Calculated properties

Q: What does PET-OMAD-S (machine-learned potential) give for rock salt strontium oxide (Fm-3m, #225) (+1.5% biaxial strain in the (001) plane)?
A: The strain-induced change in total energy is 4.398 meV/atom and the average in-plane normal stress (+ tensile, − compressive) is 2.679 GPa.

Task: estimate the PET-OMAD-S (machine-learned potential) result for wurtzite silicon carbide (+4.5% biaxial strain in the (10-10) plane).
Answer: strain-induced change in total energy 63.93 meV/atom and average in-plane normal stress (+ tensile, − compressive) 20.33 GPa

Q: What does PET-OMat-S (machine-learned potential) give for rock salt strontium telluride (Fm-3m, #225) (+1.6% biaxial strain in the (001) plane)?
A: The strain-induced change in total energy is 4.764 meV/atom and the average in-plane normal stress (+ tensile, − compressive) is 1.196 GPa.

Task: estimate the spline MEAM (force field) result for molybdenum (+1.5% shear strain between [001] and [110]).
Answer: strain-induced change in total energy 1.071 meV/atom and shear stress component 1.444 GPa

Q: What does GGA-PBEsol give for rock salt calcium selenide (Fm-3m, #225) (+2% biaxial strain in the (001) plane)?
A: The strain-induced change in total energy is 7.481 meV/atom and the average in-plane normal stress (+ tensile, − compressive) is 2.309 GPa.

Task: estimate the PET-OMat-S (machine-learned potential) result for Cu2O (Pn-3m) (+1.5% biaxial strain in the (001) plane).
Answer: strain-induced change in total energy -0.419 meV/atom and average in-plane normal stress (+ tensile, − compressive) -0.229 GPa

Task: estimate the revPBE+D3(BJ) result for hexagonal close-packed lithium metal (+3% uniaxial strain along [0001]) (remark: doubtful: the k-mesh, or the interpolation on it, may be too coarse).
Answer: strain-induced change in total energy 1.544 meV/atom and uniaxial stress (tension positive) 1.234 GPa

Q: What does r²SCAN give for GaBAs₂ (R3m, #160) (-1.5% uniaxial strain along [0001])?
A: The strain-induced change in total energy is 2.961 meV/atom and the uniaxial stress (tension positive) is -3.446 GPa.

Task: estimate the GFN1-xTB (tight binding) result for InAlPAs (P3m1, #156) (+2.4% biaxial strain in the (0001) plane, other dimensions held).
Answer: strain-induced change in total energy 12.11 meV/atom and average in-plane normal stress (+ tensile, − compressive) 3.241 GPa

Task: estimate the PW91 result for InGaN₂ (P-4m2, #115) (-1.2% uniaxial strain along [001]).
Answer: strain-induced change in total energy 0.747 meV/atom and uniaxial stress (tension positive) -1.374 GPa

Q: What does SevenNet-l3i5+D3(BJ) (machine-learned potential) give for 1T-tin disulfide (+1% biaxial strain in the (0001) plane)?
A: The strain-induced change in total energy is 1.972 meV/atom and the average in-plane normal stress (+ tensile, − compressive) is 1.370 GPa.

Task: estimate the GGA-PBEsol result for cubic KTO (+1% biaxial strain in the (001) plane).
Answer: strain-induced change in total energy 3.620 meV/atom and average in-plane normal stress (+ tensile, − compressive) 4.776 GPa

Task: estimate the rSCAN result for GaBP₂ (P-4m2, #115) (-1.5% biaxial strain in the (001) plane).
Answer: strain-induced change in total energy 5.386 meV/atom and average in-plane normal stress (+ tensile, − compressive) -3.670 GPa

Task: estimate the r²SCAN result for cubic boron arsenide (-1.2% biaxial strain in the (110) plane).
Answer: strain-induced change in total energy 5.071 meV/atom and average in-plane normal stress (+ tensile, − compressive) -4.662 GPa

Q: What does PBEsol+D3 give for calcium carbide-I (I4/mmm, #139) (+3% uniaxial strain along [110], other dimensions held)?
A: The strain-induced change in total energy is 4.386 meV/atom and the uniaxial stress (tension positive) is 2.881 GPa.

Q: What does MEAM (force field) give for PtCu₃ (Pm-3m, #221) (+1.5% biaxial strain in the (111) plane)?
A: The strain-induced change in total energy is 4.306 meV/atom and the average in-plane normal stress (+ tensile, − compressive) is 3.458 GPa.

Task: estimate the PET-OMAD-S (machine-learned potential) result for β-magnesium silicide (+2% uniaxial strain along [111]).
Answer: strain-induced change in total energy 2.489 meV/atom and uniaxial stress (tension positive) 1.873 GPa

Q: What does PET-MAD-S 1.6 (machine-learned potential) give for SrGaGeH (P3m1, #156) (+3% biaxial strain in the (0001) plane)?
A: The strain-induced change in total energy is 12.86 meV/atom and the average in-plane normal stress (+ tensile, − compressive) is 3.343 GPa.

Task: estimate the GFN1-xTB (tight binding) result for In₂GaN₃ (P-3m1, #164) (+3% biaxial strain in the (0001) plane, other dimensions held).
Answer: strain-induced change in total energy 19.23 meV/atom and average in-plane normal stress (+ tensile, − compressive) 7.290 GPa

Task: estimate the PET-OMat-S (machine-learned potential) result for cubic rubidium sulfide (+2.4% biaxial strain in the (110) plane, other dimensions held).
Answer: strain-induced change in total energy 4.998 meV/atom and average in-plane normal stress (+ tensile, − compressive) 0.776 GPa

Q: What does LDA give for BaHgO2 (R-3m) (-1.5% biaxial strain in the (0001) plane, other dimensions held)?
A: The strain-induced change in total energy is 3.753 meV/atom and the average in-plane normal stress (+ tensile, − compressive) is -1.905 GPa.

Task: estimate the MACE-MPA-0 (machine-learned potential) result for δ-titanium hydride (-4.5% biaxial strain in the (001) plane).
Answer: strain-induced change in total energy 19.22 meV/atom and average in-plane normal stress (+ tensile, − compressive) -10.12 GPa

Task: estimate the revTPSS result for PtS (P42/mmc) (-0.75% uniaxial strain along [001]).
Answer: strain-induced change in total energy 0.566 meV/atom and uniaxial stress (tension positive) -1.312 GPa

Q: What does PET-MAD-S 1.6 (machine-learned potential) give for zinc oxide (+1.6% biaxial strain in the (0001) plane)?
A: The strain-induced change in total energy is 4.128 meV/atom and the average in-plane normal stress (+ tensile, − compressive) is 3.460 GPa.

Task: estimate the GGA-PBE result for indium nitride (+4.5% biaxial strain in the (0001) plane, other dimensions held).
Answer: strain-induced change in total energy 53.24 meV/atom and average in-plane normal stress (+ tensile, − compressive) 10.44 GPa

Q: What does PET-OMat-S (machine-learned potential) give for zinc-blende ZnS (F-43m) (+0.8% biaxial strain in the (001) plane)?
A: The strain-induced change in total energy is 0.688 meV/atom and the average in-plane normal stress (+ tensile, − compressive) is 0.697 GPa.

Task: estimate the PET-MAD-S 1.6 (machine-learned potential) result for ScGaAlN₃ (I4mm, #107) (+4.5% shear strain between [110] and [001]).
Answer: strain-induced change in total energy 12.24 meV/atom and shear stress component 8.981 GPa

Q: What does GFN1-xTB (tight binding) give for zinc blende SiGe (F-43m, #216) (+1% biaxial strain in the (001) plane)?
A: The strain-induced change in total energy is 1.642 meV/atom and the average in-plane normal stress (+ tensile, − compressive) is 1.112 GPa.

Q: What does GGA-PBE give for niningerite (magnesium sulfide) (-1.5% uniaxial strain along [110])?
A: The strain-induced change in total energy is 1.677 meV/atom and the uniaxial stress (tension positive) is -2.010 GPa.

Q: What does WC give for MgZnSSe (P3m1, #156) (-1.5% biaxial strain in the (0001) plane, other dimensions held)?
A: The strain-induced change in total energy is 4.152 meV/atom and the average in-plane normal stress (+ tensile, − compressive) is -2.016 GPa.

Q: What does MACE-MPA-0 (machine-learned potential) give for InB3N4 (P-43m) (-0.75% biaxial strain in the (001) plane)?
A: The strain-induced change in total energy is 1.119 meV/atom and the average in-plane normal stress (+ tensile, − compressive) is -2.919 GPa.

Q: What does MACE-MPA-0 (machine-learned potential) give for zinc blende aluminum phosphide (+2% biaxial strain in the (001) plane)?
A: The strain-induced change in total energy is 5.757 meV/atom and the average in-plane normal stress (+ tensile, − compressive) is 2.208 GPa.